Simulation summary

Zr6TeSSe10 [P1] by MACE-MPA-0 (machine-learned potential) (remark: doubtful: it includes the strain energy of another functional's geometry) => formation energy -1.31 eV/atom
tetragonal V$_{5}$Se$_{4}$ (110) [I4/m], 19.5 Å thin film by DFT-PBEsol => surface energy 0.74 J/m2